First-principles data

monoclinic AlNbO4; hybrid DFT (HSE06); calculated E_g^dir 5.47 eV; ρ 4.36 g cm⁻³; energy above the convex hull of competing phases -32 meV atom⁻¹